When tetragonal NiPt8 [I4/mmm] is calculated with r2SCAN, the calculated density is 20.03 g/cc, the signed distance to the hull of all other phases (positive above) is 1 meV per atom, the crystal binding energy relative to isolated atoms is 5.61 eV per atom and the total DOS at the Fermi energy is 1.03 per eV per atom. We ran r2SCAN on rhombohedral Ba2InO6Pa [R-3] and found that its calculated density is 7.44 g/cc, its signed distance to the hull of all other phases (positive above) is -64 meV per atom and its crystal binding energy relative to isolated atoms is 6.14 eV per atom. We ran r²SCAN+rVV10 on hexagonal HgNb8P4Se8 [P-6m2] (no spin) and found that its calculated density is 6.49 g/cc, its crystal binding energy relative to isolated atoms is 5.26 eV per atom and its total DOS at the Fermi energy is 0.326 per eV per atom. When orthorhombic CdSSeZn [Pmn2_1] is calculated with r2SCAN, the calculated density is 5.00 g/cc, the signed distance to the hull of all other phases (positive above) is 37 meV per atom and the crystal binding energy relative to isolated atoms is 2.84 eV per atom. We ran r2SCAN on rhombohedral GaIrO3 [R-3] and found that its calculated density is 9.87 g/cc, its signed distance to the hull of all other phases (positive above) is 244 meV per atom and its crystal binding energy relative to isolated atoms is 4.92 eV per atom. When orthorhombic Mn3Pt5 [Cmmm] is calculated with r2SCAN, the calculated density is 15.94 g/cc, the signed distance to the hull of all other phases (positive above) is -4 meV per atom, the crystal binding energy relative to isolated atoms is 5.40 eV per atom and the total DOS at the Fermi energy is 0.43 per eV per atom. We ran r²SCAN+rVV10 on BaMgSb [I4/mmm] and found that its calculated density is 4.83 g/cc, its signed distance to the hull of all other phases (positive above) is 87 meV per atom, its crystal binding energy relative to isolated atoms is 3.15 eV per atom and its total DOS at the Fermi energy is 0.10 per eV per atom. We ran r2SCAN on TiNiB2 [Cmcm] and found that its calculated density is 5.86 g/cc, its signed distance to the hull of all other phases (positive above) is 102 meV per atom, its crystal binding energy relative to isolated atoms is 6.19 eV per atom and its total DOS at the Fermi energy is 0.29 per eV per atom. We ran r²SCAN+U on monoclinic CrMo2O10Ta [P2_1/m] and found that its calculated density is 5.56 g/cc. When hexagonal N3SmZr2 [P6_3mc] is calculated with r2SCAN, the calculated density is 7.86 g/cc, the signed distance to the hull of all other phases (positive above) is 35 meV per atom and the total DOS at the Fermi energy is 0.15 per eV per atom. We ran r2SCAN on tetragonal AlLiN4SiSn [I-4] and found that its calculated density is 4.44 g/cc, its signed distance to the hull of all other phases (positive above) is 49 meV per atom and its crystal binding energy relative to isolated atoms is 4.96 eV per atom. We ran r2SCAN on La3Nb2N6 [I4/mmm] and found that its calculated density is 6.81 g/cc, its signed distance to the hull of all other phases (positive above) is -213 meV per atom, its crystal binding energy relative to isolated atoms is 6.41 eV per atom and its total DOS at the Fermi energy is 0.17 per eV per atom. When TeO2 [P212121] is calculated with r²SCAN+rVV10, the calculated density is 5.83 g/cc, the signed distance to the hull of all other phases (positive above) is -60 meV per atom and the crystal binding energy relative to isolated atoms is 3.84 eV per atom. In the lab, TeO2 (P41212) shows a cohesive energy of 3.57 eV per atom (heats of formation). In the lab, TeO2 (tetragonal 422, P41212) shows a density of 5990 kg/m³. When triclinic Bi30PbS8Se40Tc [P1] is calculated with r²SCAN+rVV10, the calculated density is 7.01 g/cc, the signed distance to the hull of all other phases (positive above) is 99 meV per atom and the crystal binding energy relative to isolated atoms is 3.09 eV per atom. When hexagonal AuBi2Y3Zr3 [P-62m] is calculated with r2SCAN, the calculated density is 8.14 g/cc, the signed distance to the hull of all other phases (positive above) is 116 meV per atom, the crystal binding energy relative to isolated atoms is 4.76 eV per atom and the total DOS at the Fermi energy is 0.81 per eV per atom. When Si3C3H4 [Imm2] is calculated with r2SCAN, the calculated density is 1.90 g/cc, the signed distance to the hull of all other phases (positive above) is 51 meV per atom and the crystal binding energy relative to isolated atoms is 4.81 eV per atom.